crystal & symmetry & system & theory & remark & hole mass (harmonic mean over directions) [m_e] \\
\hline
ordered Sn₀.₂₅Ge₀.₇₅S₀.₅Se₀.₅ & Pm & -2.4% uniaxial strain along [010] & DFT-PBEsol & - & 0.383 \\
vacancy-ordered double perovskite Cs2TeCl6 & Fm-3m & -1% biaxial strain in the (001) plane & DFT-PBEsol & doubtful & 1.938 \\